PBEsol on r²SCAN+rVV10 geometries run on freestanding (101)-oriented HfO2 thin film 4 cation layers thick, cut from the ferroelectric orthorhombic Pca2_1 phase, polar axis c, with 1 × (F⁻ added on the positive face and O replaced by F on the negative face) per 36 Å² cell (remark: not checked against measurements; the bare film is only metastable) finished: total-energy change from the pristine slab per charge pair introduced at the surfaces, with HF as reactant and H2O as product (negative = exothermic) = -3.451 eV
HSE06 run on w-AlN, nearest-neighbor H_i–Ca_Al pair, charge -1, spin 1/2, about Cs symmetry, nucleus: N with 3 Al at 1.82 to 1.85 Å and 1 Ca at 2.21 Å, 2.13 Å from the atom with the most spin, mean of 2 alike (remark: this charge is never the stable one) finished: l = 1 component of the spin population in the atom's PAW sphere = 0.079 electrons
TASK run on Ga vacancy near the interface of a HfO2 layer on a GaAs(110) substrate, 5.0 Å into the GaAs from interface 2, the lower (110) face of GaAs against HfO2, at a site bonded to 4 As (remark: one site in one model; a broken-symmetry spin state; the same calculation in HSE06 missed its lab check) finished: U_eff (q = -2) = 0.34 eV
RPBE//rev-vdW-DF2 run on reaction Cu(Cp)* → Cu* + (Cp)* on Al/Cu-terminated θ-CuAl2(101) (remark: this method puts whole depositions too far uphill) finished: energy of reaction with all species adsorbed separately = 0.01 eV